Computed values

- Mg₄GeS₂O₃ (space group Cm): HSE06 calculated smallest direct gap 3.027 eV
- TlTeS (space group P1), +2.25% biaxial strain in the (001) plane, other dimensions held: PBEsol calculated band gap 0.56 eV
- γ-Si₃N₄ (space group Fd3̄m), +1.6% uniaxial strain along [001]: PBEsol calculated band gap 3.16 eV [experimental value: unstrained Si3N4 (γ, spinel, Fd-3m): band gap 5.05 eV (direct)]
- V₃PtN (space group Pm3̄m): PBEsol lowest optical phonon at the zone centre (negative if imaginary) 150.6 cm⁻¹